Calculated properties

Ga-As bond oxidation in an aqueous medium with H₂O₂ as the oxidizing agent (GaAs represented by a Ga(OH)₂(H₂O)-AsH₂ cluster), reactants plus 3 explicit H2O, etchant conc. 1 M, multistep oxidative route | r²SCAN-D4/SMD//B3LYP-D4 (remark: this method missed its lab check; includes the metal's uptake of water; the metal may hold too few waters) | Gibbs energy of the first transition state relative to the separated reactants (Ga-O forms, Ga-O breaks and 3 H transfers, 25 °C) 21.0 kJ/mol | free energy at 25 °C of the intermediate with the bond unbroken and a new non-aqua ligand on the metal centre, relative to the isolated reactants -9.7 kJ/mol | Gibbs energy of the second transition state relative to the separated reactants (Ga-O forms, As-O forms, Ga-As breaks and O-O breaks, 25 °C) 47.1 kJ/mol
water-induced Si–Br bond scission in the Si(SiH₃)₃–Br cluster model of post-halogen-etch Si in aqueous media, +6 explicit H2O, pure H2O, associative | r²SCAN-D4/SMD//B3LYP-D4 (remark: this method missed its lab check; no saddle was found, so a constrained structure stands in for it) | Gibbs free energy of the first transition state (Si-O bond formation) relative to the separated reactants at 25 °C 27.2 kJ/mol
water-induced Si–O bond scission in aqueous SiF₃-OSi(OH)₃ (a molecular model of SiO₂), +4 explicit H2O, pure H2O, associative | LC-ωPBE-D3(BJ)/SMD//B3LYP-D4 (remark: this method missed its lab check; the vibrations don't confirm a saddle) | Gibbs free energy of the first transition state (Si-O bond formation) relative to the separated reactants at 25 °C 27.9 kJ/mol
the aqueous cleavage of the Si-Ge bond of Si(OSiH3)2(GeH3)-GeH3 (a cluster model of SiGe under its native oxide) by F⁻, 3 further explicit waters, etchant at 1 mol/L, associative path | ωB97M-V/SMD//B3LYP-D4 (remark: this method missed its lab check) | Gibbs free energy of the first transition state (Si-F bond formation) relative to the separated reactants at 25 °C 31.5 kJ/mol
the aqueous cleavage of the Si-O bond of Si((CH2)3NH2)(OH)2-OSiH3 (a cluster model of a low-k film or a silane's monolayer) by acid hydrolysis with H3O⁺, 3 further explicit waters, etchant at 1 mol/L, associative path | ωB97M-V/SMD//B3LYP-D4 (remark: this method missed its lab check; a structure keeps a stray imaginary mode) | Gibbs free energy of the first transition state (Si-O bond formation) relative to the separated reactants at 25 °C 19.3 kJ/mol
H₂O₂ oxidation of the Si–H bond of the Si model cluster Si(SiH₃)₂(OH)–H in water, reactants plus 3 explicit H2O, etchant conc. 1 M, multistep oxidative route | PBE0-D3(BJ)/SMD//B3LYP-D4 (remark: this method missed its lab check; in ωB97M-V/SMD it lies below a neighboring minimum, so is no barrier from that side) | first transition-state free energy with respect to infinitely separated reactants (silicon–oxygen bond formation and hydrogen transfer, 25 °C) 66.0 kJ/mol
acid hydrolysis of the Si–O bond in the SiGe cluster model SiH₂(GeH₃)-OH by aqueous H₃O⁺, associative attack at 1 molar etchant, with 3 more water molecules included explicitly | PBE0-D3(BJ)/SMD//B3LYP-D4 (remark: this method missed its lab check; in ωB97M-V/SMD it lies below a neighboring minimum, so is no barrier from that side; probably too high, as the hydronium must stay beside the bond) | first transition-state free energy with respect to infinitely separated reactants (silicon–oxygen bond formation and hydrogen transfer, 25 °C) 41.9 kJ/mol | free energy of the second transition state (Si–O bond breaking and hydrogen transfer) with respect to the isolated reactants at 25 °C 44.2 kJ/mol
H₃O⁺-assisted cleavage of the Si–Ge bond by HF in water for the SiH₂(GeH₃)-GeH₃ cluster model of SiGe, explicit solvation by 3 extra waters, 1 molar etchant in preassociated form, associative channel | PBE0-D3(BJ)/SMD//B3LYP-D4 (remark: this method missed its lab check; no saddle was found, so a constrained structure stands in for it) | first transition-state free energy with respect to infinitely separated reactants (silicon–fluorine bond formation and hydrogen transfer, 25 °C) 112.5 kJ/mol
Si–O bond cleavage in SiF₃-OSiH₃ (a cluster model of SiO₂) by HF₂⁻ in aqueous solution, associative path, 1 extra explicit water, 1 M etchant | PBE0-D3(BJ)/SMD//B3LYP-D4 (remark: this method missed its lab check; no saddle was found, so a constrained structure stands in for it; with so few waters the separated reactants lie too high, so the etchant seems too reactive) | first transition-state free energy with respect to infinitely separated reactants (silicon–fluorine bond formation and hydrogen transfer, 25 °C) 31.2 kJ/mol
H₃O⁺-assisted hydrolytic cleavage of the Ge–O linkage of Ge(OH)₃-OSiH₃ (a molecular model of SiGe oxide) in water, associative path, 1 extra explicit water, 1 M etchant | PBE0-D3(BJ)/SMD//B3LYP-D4 (remark: this method missed its lab check; in ωB97M-V/SMD it lies below a neighboring minimum, so is no barrier from that side; with so few waters the separated reactants lie too high, so the etchant seems too reactive) | first transition-state free energy with respect to infinitely separated reactants (germanium–oxygen bond formation and hydrogen transfer, 25 °C) 53.7 kJ/mol | Gibbs free energy change from the isolated reactants to the second transition state (hydrogen transfer) at 25 °C 50.6 kJ/mol
NH₃-aided aqueous reaction of water with the SiGe model cluster Ge(SiH₃)₂(OH)-SiH₃ that breaks the Ge–Si bond, associative attack at 1 molar etchant, with 3 more water molecules included explicitly | ωB97M-V/SMD//B3LYP-D4 (remark: this method missed its lab check; in ωB97M-V/SMD it lies below a neighboring minimum, so is no barrier from that side) | first transition-state free energy with respect to infinitely separated reactants (germanium–oxygen bond formation and hydrogen transfer, 25 °C) 44.0 kJ/mol
the aqueous cleavage of the Si-N bond of Si(SiH3)2(NH2)-NHSiH3 (a cluster model of silicon-rich nitride) by water (helped by H3PO4), 3 further explicit waters, etchant at 1 mol/L, associative path | ωB97M-V/SMD//B3LYP-D4 (remark: this method missed its lab check; no saddle was found, so a constrained structure stands in for it) | Gibbs free energy of the first transition state (Si-O bond formation) relative to the separated reactants at 25 °C 18.8 kJ/mol | G(TS6, Si-N breaking) − G(separated reactants) at 25 °C -7.3 kJ/mol
SiH₂(GeH₃)-H + NH₂O⁻ (aqueous Si-H cleavage, SiGe cluster model), associative attack at 1 molar etchant, with 3 more water molecules included explicitly | PBE0-D3(BJ)/SMD//B3LYP-D4 (remark: this method missed its lab check; the vibrations don't confirm a saddle) | Gibbs free energy of the first transition state (Si-O bond formation) relative to the separated reactants at 25 °C 32.5 kJ/mol
aqueous SiF₃-OSiH₃ + F⁻ reaction (Si–O cleavage, SiO₂ cluster model), without additional explicit water molecules, etchant 1 mol L⁻¹, associative route | PBE0-D3(BJ)/SMD//B3LYP-D4 (remark: this method missed its lab check; the vibrations don't confirm a saddle; with so few waters the separated reactants lie too high, so the etchant seems too reactive) | Gibbs free energy of the first transition state (Si-F bond formation) relative to the separated reactants at 25 °C 20.1 kJ/mol
Ga-P bond breaking by HBr(aq) in GaP modeled as a Ga(OH)₂(H₂O)-PH₂ cluster, 3 extra explicit H2O, [preassociated etchant] = 1 M, via initial coordination of the entering group to the metal | DLPNO-CCSD(T)/CBS//B3LYP-D4 plus ωB97M-V/SMD solvation (remark: this method missed its lab check; the vibrations don't confirm a saddle; includes the metal's uptake of water; the metal may hold too few waters) | Gibbs free energy of the first transition state (Ga-Br bond formation) relative to the separated reactants at 25 °C -13.0 kJ/mol
aqueous cleavage of the Zn-O bond of Zn(OH)(H2O)2-OZn(OH)(H2O)2 (a cluster model of an oxide of In, Ga, Zn or Sn, such as IGZO or ITO) by HO2⁻ (keeping its O-O bond), extra explicit waters: 3, etchant: 1 M, path: new group binds to the metal first | PBE0-D3(BJ)/SMD//B3LYP-D4 (remark: this method missed its lab check; in ωB97M-V/SMD it lies below a neighboring minimum, so is no barrier from that side; includes the metal's uptake of water; the metal may hold too few waters; forms with a further bridge, which can be much lower, were left out) | first transition-state free energy with respect to infinitely separated reactants (zinc–oxygen bond formation and hydrogen transfer, 25 °C) -30.7 kJ/mol